Computed values

Within r²SCAN, the point defect P_Bi (site 2 of 2) in Ba8Bi5Te in I-4 (1 out of 10) is found to have a unit-cell parameter a of 10.59 Å, a cell parameter along the c axis of 10.57 Å, an average bond length at the dopant site (8 nearest neighbors) of 3.532 Å and a relative change in volume per atom of -1.917 %.
Within r²SCAN, the (11-20) face of SrZnOTe in P63mc (8.3 Å thick layer) is found to have an E_surf of 0.49 J/m^2.
Within PBEsol, Ag8SbAs2 in C2/m is found to have a cell volume per atom of 18.8 Å³/atom.
IrGeSe in P21 was studied in HSE06, where its computed band-gap energy equals 1.35 eV.